DFT results

GaPSSe3 (space group P1, no. 1) was studied in r2SCAN meta-GGA, where its average volume per atom equals 25.7 Å³ per atom. Cs3RbS2 (space group P-4m2, no. 115) (at 0.5 GPa) was studied in HSEsol, where its theoretical minimum direct band gap equals 2.841 eV. Within HSE06 hybrid DFT, Nb3Ru4Ag (space group I4/mmm, no. 139) is found to have a theoretical electronic band gap of 0.00 eV. SrCu4In (space group F-43m, no. 216) was studied in SevenNet-0 (machine-learned potential), where its bulk modulus equals 79 GPa.